First-principles data

Crystal  Symmetry  System  Method  Result
SnGa2CdO6  P-3m1  -  rVV10  shear modulus (Hill average) 43.12 GPa; Young's modulus (Hill average) 113.0 GPa; elastic constant C11 224.4 GPa; elastic constant C12 103.2 GPa; elastic constant C13 80.38 GPa; elastic constant C33 80.75 GPa
PtHf2S6  P-3m1  -  LDA  hole mass (harmonic mean over directions) 1.071 m_e
FeB-type HfSi  -  under 2.5 GPa  r²SCAN  longest distance from Si to its first shell of neighbours 2.863 Å; change in volume -1.515 %
Mo2Ru3Ni  P3m1  +0.75% shear strain between [11-20] and [1-100]  r²SCAN+rVV10  density of states within about 0.2 eV of the Fermi level 1.007 states/eV per atom; energy relative to the unstrained cell 0.201 meV/atom; shear stress 0.653 GPa